According to DFT-PBE, tetragonal ordered PbS0.25Se0.75 (P4/mmm, no. 123) (-4.5% uniaxial strain along [001], other dimensions held) (remark: doubtful: the gap is so narrow that the bands may be crossed or inverted) has a computed direct band gap of 0.132 eV.